First-principles data

r2SCAN+D3(BJ) predicts that a sheet of stage-2 LiC12 (N = 3 layers) has a density of states within about 0.2 eV of the Fermi energy of 0.132 states/eV per atom.
SG4 predicts that Mg4IrPtAl2 in P-6m2, hexagonal has a density of states within about 0.2 eV of the Fermi energy of 0.431 states/eV per atom.
r2SCAN predicts that the (010) surface of Fe4Ni5 in Immm (4.4 Å film) has a density of states within about 0.2 eV of the Fermi energy of 0.831 states/eV per atom, a spin polarisation near the Fermi level of -60.61 % and a maximum site-projected spin moment of 3.158 μ_B.
r2SCAN gives the (10-11) surface of Au4Zn in R-3m (7.5 Å film) a density of states within about 0.2 eV of the Fermi energy of 0.321 states/eV per atom.
r2SCAN+SOC predicts that LaSnSe (100) in P4/nmm, tetragonal (8.4 Å thick film) has a density of states within about 0.2 eV of the Fermi energy of 0.328 states/eV per atom.
HSE06 predicts that V4Mo3 (0001) in R-3m, rhombohedral (6.2 Å thick film) has a density of states within about 0.2 eV of the Fermi energy of 1.061 states/eV per atom.
LDA predicts that CaRuRhAs2 (100) in I-4m2, tetragonal (4.1 Å thick film) (remark: doubtful) has a density of states within about 0.2 eV of the Fermi energy of 0.727 states/eV per atom.
r2SCAN+rVV10 predicts that the (001) surface of Mg8AuAl2 in Immm (14.3 Å film) (remark: doubtful) has a density of states within about 0.2 eV of the Fermi energy of 0.376 states/eV per atom.